First-principles data

Ca/Ti co-substituted wurtzite Al0.75Sc0.25N with cation-site fractions of 8.33% Ca and 8.33% Ti, fully relaxed, single Al28Sc12Ti4Ca4N48 SQS, single domain | r2SCAN+rVV10 (remark: this method missed its lab check) | 33 component of the piezoelectric strain tensor d 21.6 pm/V | 31 component of the piezoelectric strain tensor d -7.9 pm/V | 15 component of the piezoelectric strain tensor d -2.8 pm/V | d33,f of a substrate-clamped film along the c axis 11.66 pm/V